According to r²SCAN, rhombohedral lanthanum hafnium zirconium oxide (La4Hf2ZrO12) (R-3) (remark: doubtful: it includes the strain energy of another functional's geometry) has a mixing energy relative to La4Zr3O12 and La4Hf3O12 in the R-3 structure of 2.174 meV/atom.